Calculated properties

With HSE06 on r²SCAN geometries, we obtain for an In atom (neighbours O at 2.11, 2.16, 2.17, 2.17 and 2.30 Å; H at 1.82 Å; nearest metal Zn at 3.16 Å; 1.82 Å from the defect) at interstitial H (charge -1; as H on metal; nearest metals In at 1.8 Å, Zn at 1.9 Å, Zn at 2.5 Å, Zn at 3.0 Å and Zn at 3.0 Å) in amorphous multicomponent oxide with In, Ga and Zn cations in a mole ratio of 1:3:6 (remark: such values missed their lab check, which had only other elements; a learned potential made the glass; usually not the lowest form at this charge) a quadrupole coupling C_Q of ¹¹⁵In of -228 MHz and a field-gradient asymmetry η of 0.54.
With HSE06, we obtain for the vacancy–vacancy complex (V(Cd)–V(Te)) in CdTe (charge-state-specific ground-state geometry) (remark: not checked against measurements) a transition level above valence band (+2/0) of 0.11 eV, a pressure coefficient of the transition level's height above the valence band (+2/0) of -97 meV/GPa and a pressure coefficient of the transition level's depth below the conduction band (+2/0) of 183 meV/GPa.
Calculations on P_i in amorphous Ti42Si8N50 (starting positions at the largest voids, after relaxation, mean over sites) with PBEsol on r²SCAN geometries (remark: the same calculation in r2SCAN missed its lab check; a learned potential made the glass; other atoms move most in some hops; the glass settled further at some sites; single hops understate the barrier to diffusion) yield a barrier of the easiest single hop of 1.31 eV and a solution energy at the easiest hop's saddle (against bulk P) of 0.99 eV.
Calculations on an In atom (bonded to 5 O; to 6 O without the defect; 2.31 Å from the defect) at an O vacancy with one H 4.6 Å away (charge -1; as H on metal; the missing O was bonded to 3 In and 1 Zn; the metals nearest to the vacant site are In at 1.7 Å, In at 2.3 Å, In at 2.5 Å, In at 2.5 Å and Zn at 3.5 Å) in amorphous In-Zn mixed oxide with a molar In-to-Zn ratio of 1:1 with r2SCAN (remark: such values missed their lab check, which had only other elements; a learned potential made the glass; it may ionize in a larger cell; metals trap two of the electrons, and in HSE06 such forms are almost never as stable as charge +1) yield a quadrupole coupling C_Q of ¹¹⁵In of 259 MHz and a field-gradient asymmetry η of 0.52.